{"compound": "reaction HCOOH* → HCO* + OH* on Rh(211) precovered with 1.7 (MeCp) per nm²", "system": "1.78 nm² of surface per periodic cell", "method": "harmonic transition-state theory on r2SCAN+rVV10//rev-vdW-DF2", "remark": "the same calculation in rev-vdW-DF2 missed its lab check on clean surfaces' barriers; the layer has a lower arrangement that the search missed; the slab's lower magnetic state isn't used", "decadic logarithm of the forward rate coefficient in s⁻¹ at 200 °C": 7.6, "decadic logarithm of the forward rate coefficient in s⁻¹ at 300 °C": 8.6, "decadic logarithm of the forward rate coefficient in s⁻¹ at 400 °C": 9.3}
{"compound": "aluminum nitride (AlN)", "system": "(V_Al–Zn_Al) defect complex, most stable configuration of each charge state", "method": "r2SCAN meta-GGA", "remark": "the pair may not be bound; not checked against measurements", "relaxation volume of the defect with charge -2, electron chemical potential at the VBM [Å3]": 8.0, "relaxation volume at charge -2, Fermi level at the bottom of the conduction band [Å3]": -5.5, "change in formation energy per unit tensile biaxial strain in the (001) plane for charge state -2 with the Fermi level at the valence band maximum [meV/%]": -403, "strain sensitivity of the defect formation energy under [100] uniaxial tensile stress, signed minimum over orientations (q = -2, Fermi level at VBM) [meV/%]": -167, "strain coefficient of the formation energy (tension positive) for uniaxial loading along [100] with free lateral relaxation, most positive over orientations, charge -2, Fermi level at E_V [meV/%]": -132}
{"compound": "trimolybdenum silicide (Mo3Si)", "space_group": "Pm-3n, #223", "system": "structure type Cr3Si, shear plane (011), shear direction [100], other σ_ij = 0", "method": "r2SCAN meta-GGA", "remark": "past the first instability in r2SCAN", "elastic strain energy per atom at a shear strain of 28% [meV atom⁻¹]": 365.7, "elastic strain energy per atom at a shear strain of 29.7% [meV atom⁻¹]": 401.9, "elastic strain energy per atom at a shear strain of 31.5% [meV atom⁻¹]": 440.7, "elastic strain energy per atom at a shear strain of 35% [meV atom⁻¹]": 513.1}
{"compound": "silicon carbide (SiC)", "space_group": "P63mc, #186", "system": "Si_i at the C core of the vacancy-type Frank partial, 4H polytype, b = 1/4[0001], ξ along ⟨11-20⟩, faulted (0001) plane, lowest-energy core among those searched, 12.3 Å line length per defect", "method": "r2SCAN meta-GGA", "remark": "this method missed its lab check in Si; may include the metastable core's own relaxation", "defect–dislocation binding energy at midgap E_F, q = +1 at the core and q = +2 in the bulk, positive for attraction [eV]": 7.55, "segregation energy to the dislocation for charge state +2, sign chosen so that positive means attraction [eV]": 6.96, "segregation energy to the dislocation for charge state +1, sign chosen so that positive means attraction [eV]": 8.36, "segregation energy to the dislocation for charge state 0, sign chosen so that positive means attraction [eV]": 8.50}
{"compound": "BN", "space_group": "F-43m", "system": "interstitial Fe, charge +1, 1 unpaired electron, no free-carrier scattering, 1e20 defects/cm³", "method": "HSE06 (partly with r2SCAN force constants) + T-matrix and Boltzmann transport", "remark": "the same calculation in r2SCAN missed its lab check on dopants that give free carriers; the defect's scattering is probably a little low; leaves out scattering by the defect's spin or reorientation; from a small supercell, whose images affect the defect strongly; rough, as a distortion around the defect is nearly unstable", "phonon thermal conductivity at 300 K including only the defect's force-constant perturbation and not its mass [W m-1 K-1]": 225}
{"compound": "H3PO4 attack on a Si(OH)2F-OSi(OH)3 cluster representing SiO2 with Si–O bond rupture in aqueous medium", "system": "1 M etchant, 4 more waters treated explicitly, associative channel", "method": "r2SCAN-D4/SMD//B3LYP-D4", "remark": "this method missed its lab check", "largest free energy barrier at 25 °C measured from the reactants or any preceding minimum [kJ/mol]": 53.1, "log10 of the per-bond transition state theory rate in s⁻¹ at 25 °C in 1 M etchant": 3.5}
{"compound": "polar orthorhombic (Pca21) ZrO2 with Ti on 12.5% of the cation sites", "system": "clamped to the polar phase's (001) plane at +2% biaxial strain, in its own lowest orientation, one quasi-random Zr28Ti4O64 cell", "method": "r2SCAN+rVV10", "remark": "not checked against measurements", "energy relative to the polar o-phase (Pca2_1) film [meV per formula unit]": -11.6}
{"compound": "O vacancy with 2 H atoms added near the interface between orthorhombic Hf0.5Zr0.5O2(100) and amorphous SiO2", "system": "1.8 Å from interface 1, on the orthorhombic Hf0.5Zr0.5O2 side", "method": "r2SCAN meta-GGA", "remark": "one site in one model; the defect moves or rebonds away from this site; the passivant doesn't stay bonded at the defect; not checked against measurements", "reaction energy for defect passivation by H2 molecules (negative for exothermic), Fermi level at gap centre of orthorhombic-phase Hf0.5Zr0.5O2 [eV]": 0.32}
{"compound": "gaseous TeCl(NHtBu)", "system": "name: (tert-butylamido)chlorotellurium", "method": "G0W0@ωB97X-D3(BJ)//ωB97X-D3(BJ)", "remark": "not checked against measurements", "vertical ionization energy from occupied level 8 (counted from the HOMO, degenerate levels as one) [eV]": 13.2, "vertical ionization energy from occupied level 9 (counted from the HOMO, degenerate levels as one) [eV]": 13.4, "vertical ionization energy from occupied level 10 (counted from the HOMO, degenerate levels as one) [eV]": 13.7, "vertical ionization energy from occupied level 11 (counted from the HOMO, degenerate levels as one) [eV]": 14.2, "vertical ionization energy from occupied level 12 (counted from the HOMO, degenerate levels as one) [eV]": 14.6, "vertical ionization energy from occupied level 13 (counted from the HOMO, degenerate levels as one) [eV]": 15.5}
{"compound": "Ir", "space_group": "Fm-3m", "system": "Al on Ir's site at the 1/2⟨110⟩ 60° dislocation, Burgers vector 1/2⟨110⟩, line along ⟨110⟩, glide plane (111), one defect per 8.1 Å of line", "method": "DFT (PBEsol)", "distance from the dislocation core center to the most stable site [Å]": 3.6}
{"compound": "magnesium aluminate spinel", "space_group": "Fd-3m, #227", "system": "P_O defect", "method": "DD-RSH-CAM", "remark": "the host's gap may be too wide; this method missed its lab check", "(+3/+1) transition level above the valence band [eV]": 4.25, "(+3/+1) transition level below the conduction band [eV]": 4.98, "(+1/0) donor level above the valence band [eV]": 4.61, "(+1/0) donor level below the conduction band [eV]": 4.62, "(0/-1) acceptor level above the valence band [eV]": 5.33, "(0/-1) acceptor level below the conduction band [eV]": 3.91}
{"compound": "zinc blende ZnO with Mn on 33.3% of the cation sites", "system": "stress-free, one quasi-random Zn32Mn16O48 cell", "method": "HSE06 on r2SCAN+rVV10 geometries", "remark": "not checked against measurements; an electronic state is unsure; a structure has almost no gap, so the k-mesh may be too coarse", "energy relative to the wurtzite-type (B4) structure [meV per formula unit]": 24.0}
{"compound": "amorphous In-Ga-Zn oxide (In:Ga:Zn = 2:3:1)", "system": "12 non-hydroxyl O atoms (those within 4 Å of the defect) at interstitial H (charge +1; as a hydroxyl; nearest metals Ga at 2.4 Å, Ga at 2.5 Å, Ga at 3.2 Å, Ga at 3.2 Å and In at 3.5 Å)", "method": "r2SCAN meta-GGA", "remark": "not checked against measurements; a learned potential made the glass; includes a lasting rearrangement of the glass; without the cell's charged background, about 0.2 eV higher per unit of positive charge", "mean O 1s ΔBE (initial state, same atoms, defective minus defect-free) [eV]": 0.12}
{"compound": "unsupported (001) nanosheet comprising 6 cationic layers of orthorhombic Pca21-ZrO2", "system": "c-axis polarization, (1×2) surface cell, passivated with 2 OH⁻ at the positive polar face and 2 H⁺ at the negative polar face, 1 La on Zr sites plus 1 F on O sites in a 53 Å² cell, dopants in the top cation layer at the positive polar face", "method": "one-shot HSE06 on r2SCAN+rVV10 orbitals and geometries", "remark": "the same calculation in r2SCAN+rVV10 missed its lab check; includes a rearrangement of a face with the dopants in the middle", "segregation energy relative to the film center (negative if favorable) [eV per La]": -1.225}
{"compound": "bilayer of GaSe-type GaInS2 (S-Ga-In-S from the bottom) on PtSe2 in AbC BccB stacking", "system": "sites labeled bottom to top, uppercase for anions and lowercase for cations, strained to the same lattice parameter", "method": "DFT-LDA", "remark": "not checked against measurements", "valence band edge referenced to the upper vacuum level [eV]": -6.058, "CBM vs. vacuum (top surface) [eV]": -4.820}
{"compound": "magnesium oxide (MgO)", "system": "Cu_Mg defect, charge 0, spin 1/2, about D4h symmetry, nucleus: O with 5 Mg at 2.06 to 2.10 Å and 1 Cu at 2.16 Å, 2.16 Å from the atom with the most spin, mean of 4 alike", "method": "HSE06 hybrid DFT", "net p-electron spin within the atom's projector augmented-wave sphere [electrons]": 0.019}
{"compound": "HfZrO4", "space_group": "Pc", "system": "Ga on Hf's site next to W on Hf's site, polar orthorhombic phase, Hf and Zr in alternate (001) planes, charge 0, spin 1/2, about C1 symmetry, nucleus: Hf with 7 O at 2.02 to 2.27 Å, 3.77 Å from the atom with the most spin", "method": "PBEsol on HSE06 geometries", "net unpaired spin inside the atomic Voronoi polyhedron [electrons]": 0.005}
{"compound": "rock-salt PbSe", "space_group": "Fm-3m", "system": "interstitial Ar, in the growth that favours it most, with chemical potentials relative to the elements of 0 eV for Ar", "method": "r2SCAN+rVV10 with HSE06 band edges", "remark": "a lower state may be missing; not checked against measurements", "E_form at the VBM (q = 0) [eV]": 3.00, "formation energy for E_F in the middle of the band gap [eV]": 3.00}
{"compound": "AFE Pbca HfO2 containing substitutional N (3.12% of anion sites) and compensating O vacancies (1.56% of O sites)", "system": "Hf32O61N2 supercell in its lowest-energy orientation, clamped to the -2% biaxially strained (001) plane of the polar phase", "method": "r2SCAN+rVV10", "average Bader charge of Hf [e]": 2.71, "average Bader charge of O [e]": -1.37, "average Bader charge of N [e]": -1.73}
{"compound": "Ta5N6", "space_group": "P63/mcm, #193", "system": "interstitial In (In_i) diffusion", "method": "PBEsol on r2SCAN geometries", "remark": "not checked against measurements; a lower path may be missing; may be a little too low, as the path may rely on the cell's periodic images", "E_m (3D) [eV]": 6.46, "formation energy of the highest transition state for In migration, referenced to bulk In [eV]": 11.24, "activation energy for migration as a true interstitial, with no stop on a host atom's site [eV]": 14.35}
{"compound": "rutile tin dioxide", "system": "Pd_Sn defect, charge -1, spin 1/2, about C2h symmetry, nucleus: O with 2 Sn at 1.99 to 2.00 Å and 1 Pd at 2.19 Å, 2.19 Å from the atom with the most spin, mean of 2 alike", "method": "HSE06 hybrid DFT", "net p-electron spin within the atom's projector augmented-wave sphere [electrons]": 0.100}
{"compound": "clean β-Si3N4(0001) slab", "system": "surface Si atom (bonded to 3 N, and to F of the adsorbate; 1.7 Å below the adsorbate-free surface's top heavy atom) beside reacted CF4 (split into CF2 (on N) and 2 × F (on Si)), adsorbed at a surface density of 0.67 × 10¹⁴ per cm²", "method": "r2SCAN ΔSCF on r2SCAN+rVV10 geometries", "remark": "its lab check passed, but had no case like this; the surface is metastable, as it has a lower form; other products may be lower", "Si 2p3/2 core-level binding energy (CLBE, from the surface's pre-adsorption vacuum level, aligned to one measured peak) [eV]": 107.34, "Si 2p3/2 binding energy shift relative to the substrate peak [eV]": 0.54, "ΔBE_initial(Si 2p3/2) vs. substrate peak [eV]": 0.26, "Si 2p3/2 core-level shift from the substrate line (final-state part only) [eV]": 0.28}
{"compound": "InAlP2 (P-4m2) at a substitutional Be doping level of 1.4×10²¹/cm³ (12.5% of Al positions)", "system": "periodically doped ordered alloy, neutral impurities, r2SCAN cell parameters from before doping, excluding SOC", "method": "HSE06 on r2SCAN geometries", "remark": "not checked against measurements", "VBM position above E_F in the charged, jellium-compensated undoped cell with the same hole count [eV]": 0.317}
{"compound": "ZrC", "space_group": "Fm-3m", "system": "Sn migration by the vacancy mechanism, on Zr's site, paired with a vacancy of Zr", "method": "RPBE on r2SCAN geometries", "remark": "the same calculation in r2SCAN missed its lab check; a lower path may be missing", "activation energy of diffusion at a fixed vacancy concentration [eV]": 3.04}
{"compound": "4.9 nm⁻² single-silanol α-cristobalite SiO2(101) modified by 0.6 nm⁻² HCl", "system": "recoil ejection of SiCl from the surface, 41.5 eV of recoil energy imparted along the outward normal to the entire SiCl moiety, attached via 3 Si–O bonds with its Si lying 3.51 Å beneath the topmost atom, 1.63 nm² simulation cell, 0 K, single run", "method": "r2SCAN molecular dynamics", "force on SiCl at 4.82 fs (positive back toward the surface) [eV/Å]": 9.49, "force on SiCl at 9.72 fs (positive back toward the surface) [eV/Å]": 11.54, "force on SiCl at 14.73 fs (positive back toward the surface) [eV/Å]": 8.38, "force on SiCl at 20.75 fs (positive back toward the surface) [eV/Å]": 5.34, "force on SiCl at 26.05 fs (positive back toward the surface) [eV/Å]": 3.12, "force on SiCl at 32.43 fs (positive back toward the surface) [eV/Å]": 2.93}
{"compound": "sublimation Hf2(C6H15NSi)2(NMe2)4(s) → Hf2(C6H15NSi)2(NMe2)4(g) (C6H15NSi has SMILES CC(C)(C)[Si](C)(C)[N-2])", "system": "molecular crystal, space group P21/c, Z = 2 in the primitive cell", "method": "r2SCAN+rVV10//rev-vdW-DF2", "remark": "the same calculation in rev-vdW-DF2 missed its lab check on differences between like compounds", "molar enthalpy of sublimation at T = 298 K [kJ/mol]": 159.2}
{"compound": "monolayer of MoS2, then modified (S replaced by 2 O: 11.5 per nm²)", "system": "recoil ejection of MoO4 from the surface, outward normal recoil on the MoO4 moiety as a whole, bridging ligands shared with neighbours included, surface coordination 2 Mo-O/3 O-Mo, Mo 1.85 Å down from the highest atom, 1.40 nm² surface cell, 0 K", "method": "r2SCAN meta-GGA", "remark": "not checked against measurements", "rigid separation energy of neutral MoO4 from the surface (no atoms relaxed) [eV]": 16.03}
{"compound": "CH2CHCH* on Al/Rh-terminated RhAl(110) precovered with 3.0 I*/nm²", "system": "1.01 nm² of surface per periodic cell", "method": "rev-vdW-DF2", "closest C(ads)–Al(surf) contact [Å]": 2.00, "closest C(ads)–Rh(surf) contact [Å]": 2.19, "d_C–H of the adsorbed species [Å]": 1.10, "longest C-C bond length in the adsorbate [Å]": 1.47}
{"compound": "zircon (ZrSiO4)", "system": "P_Si defect, μ_tot(q = -2) = 1 μB, μ_tot(q = -3) = 0 μB, q = -3 in a metastable atomic configuration", "method": "DD-r2SCAN + one-dimensional multiphonon theory with HSE06 coupling", "remark": "one charge is never the lowest (negative U); a lower electronic state was found; the repulsion is overstated; such values missed their lab check badly, and real capture can be far faster", "direct NMP electron capture cross section, 300 K, charge state -2 [cm²]": 2.1e-23}
{"compound": "a-GaZnO (Ga:Zn = 2:1)", "system": "O atom (bonded to 1 Ga and 3 Zn; 2.80 Å from the defect) at interstitial H (charge -1; as H on metal; nearest metals Ga at 1.5 Å, Ga at 2.6 Å, Ga at 2.8 Å, Ga at 3.1 Å and Zn at 3.1 Å)", "method": "r2SCAN meta-GGA", "remark": "such values missed their lab check; a learned potential made the glass; usually not the lowest form at this charge; includes a lasting rearrangement of the glass", "¹⁷O C_Q [MHz]": 2.47, "η (EFG)": 0.35}
{"compound": "a shorted capacitor of polar (Pca21) Hf0.5Zr0.5O2 (001) between O-ended RuO2(100) electrodes", "system": "8 cation planes thick, ordered alloy, rutile RuO2 strained to fit the film, abrupt single-domain model, polarization counted from cubic fluorite, with 1/2 O removed and 1/2 F added for each outermost cation at its top interface, polarized away from the top interface", "method": "r2SCAN+rVV10", "remark": "the same calculation in HSE06 missed its lab check; sensitive to spin", "φ_Bn at the interface where P points from the electrode into the film [eV]": 3.17, "conduction-band offset from the electrode Fermi level (P toward the interface) [eV]": 2.00, "p-type Schottky barrier with polarisation pointing away from the interface [eV]": 1.41, "φ_Bp at the interface where P points from the film into the electrode [eV]": 2.58}
{"compound": "gas-phase abstraction by OH from Cu(N,N'-dimethylacetamidinate), giving Cu(CH3NC(CH2)NCH3) + H2O", "system": "Me-amd: N,N'-dimethylacetamidinate", "method": "ωB97X-D3(BJ)", "entropy of activation at 298 K with respect to the free reactants (doublet channel, 1 bar standard state) [J/(mol K)]": -172.4, "ΔE_ZPE (doublet TS minus separated reactants) [kJ/mol]": -0.8}